First-principles data

Task: estimate the r2SCAN on r2SCAN+rVV10 geometries result for a surface Hf atom (bonded to 6 O, and to F of the adsorbate; 1.6 Å below the adsorbate-free surface's top heavy atom) beside reacted HF (split into F (on Hf) and H (on N)) on aminated m-HfO2(001) with 3.8 bridging NH2/nm² and 3.8 bridging OH/nm² (0.95 nm⁻² coverage) (remark: the surface is metastable, as it has a lower form; other products may be lower).
Answer: Bader charge of Hf (ground state) 2.66 e and Bader charge of Hf (with the core hole, counting its charge) 2.81 e